crystal	case	method	remark	¹⁷O quadrupolar coupling constant C_Q [MHz]
amorphous In-Ga mixed oxide with a molar In-to-Ga ratio of 1:5	O atom (bonded to 3 Ga; 3.04 Å from the defect) at an O vacancy (charge 0; the missing O was bonded to 4 Ga; nearest metals Ga at 1.5 Å, Ga at 2.0 Å, Ga at 2.3 Å, Ga at 2.4 Å and Ga at 3.3 Å)	HSE06 on r²SCAN geometries	such values missed their lab check; a learned potential made the glass	4.74